Computed values

Formula	System	Method	Remark	CQ(⁶⁹Ga) [MHz]	∫(ρ↑ − ρ↓) dV over the atom's Voronoi cell [electrons]
alpha-GaN	niobium replacing gallium, charge +1, spin 1/2, about C1 symmetry, nucleus: Ga with 4 N at 1.93 to 1.96 Å, 3.28 Å from the atom with the most spin, the lower in isotropic coupling's size of 2 such	DD-PBE0 on HSE06 geometries	-	10.4	0.010
β-Ga₂O₃	calcium replacing gallium complexed with iron replacing gallium, charge +1, spin 3/2, on the Ga site with 6 O at a mean 2.00 Å and the Ga site with 6 O at a mean 2.00 Å, about C1 symmetry, nucleus: Ga with 6 O at 1.91 to 2.11 Å, 3.06 Å from the atom with the most spin	PBEsol on HSE06 geometries	the ground state is unsure	13.2	0.001